Within r²SCAN+rVV10, the etch step (*O)3SiCl + HCl(g) → (*O)2SiCl2 + *OH (HCl breaking the Si-O back bond) on (101) face of low cristobalite (SiO₂) bearing 4.9 Cl atoms per nm² (simulation cell of 1.63 nm²) (remark: charges from the smooth valence density) is found to have a net atomic charge of the reacting O in the TS from Bader analysis of -1.52 e, a net atomic charge of the reacting Si in the TS from Bader analysis of 3.08 e, a net atomic charge of the reacting Cl in the TS from Bader analysis of -0.71 e and a net atomic charge of the reacting H in the TS from Bader analysis of 0.67 e.